crystal	space group	system	functional	remark	result	lab value
Zr3CN2	Immm	-	PET-OMat-S (machine-learned potential)	-	volume 12.4 Å³ per atom	-
ruthenium tribromide	C2/m	-	r2SCAN+rVV10	-	theoretical band gap 0.00 eV	-
Cd5S4Se	R3m	4 GPa	PET-OMat-S (machine-learned potential)	-	volume 25.1 Å³ per atom	-
Ca-Mg compound Ca5Mg	P4/mmm	-	HSE06 hybrid DFT	doubtful: it includes the strain energy of another functional's geometry	formation energy -0.02 eV per atom	-
Ta2VSi2Ge	Cmmm	-	r2SCAN+rVV10	-	formation energy -0.19 eV per atom	-
CaAg2SeTe	P3m1	-	DFT (PBEsol)	-	elastic constant C13 39.04 GPa; elastic constant C33 81.27 GPa; elastic constant C44 19.37 GPa; Poisson's ratio (Hill average) 0.338; longitudinal speed of sound in a polycrystal 3.587 km/s; transverse speed of sound in a polycrystal 1.775 km/s	-
cesium copper antimonide (Cs5CuSb2)	R-3m	-	r2SCAN meta-GGA	without LO-TO splitting	highest zone-center phonon 234 cm⁻¹	-
Zn4Cu4As3P	I4mm	-	vdW-DF3-opt2	-	density of states within about 0.4 eV of the Fermi level 0.258 states/eV per atom	-
calcium phosphide (Ca2P)	Pnnm	-	GAM	-	volume 32.2 Å³ per atom	-
HfNbVN3	Cm	-	PET-OMAD-S (machine-learned potential)	-	volume 10.3 Å³ per atom	-
Ca4BiS2I	I4/mmm	-	r2SCAN meta-GGA	-	hole mass (harmonic mean over directions) 0.427 m_e	-
indium gallium telluride (InGaTe2)	P3m1	-	HSE06+D3(BJ)	-	theoretical band gap 0.73 eV	-
Ti2N2Se	P-3m1	-	r2SCAN meta-GGA	-	formation energy -1.53 eV per atom	-
V4MgC2Sb	P-6m2	-	HISS+SOC	-	theoretical band gap 0.00 eV	-
Y4RuCo	I422	on the lattice of Sc4RuCo	PET-OMat-S (machine-learned potential)	-	lowest optical phonon at the zone centre (negative if imaginary) 90.92 cm⁻¹	-
CaTiO3	R3c	-	r2SCAN meta-GGA	-	theoretical smallest direct gap 3.314 eV	CaTiO3 (orthorhombic perovskite, Pnma): smallest direct gap = 3.5 eV (Gamma-Gamma, approximate)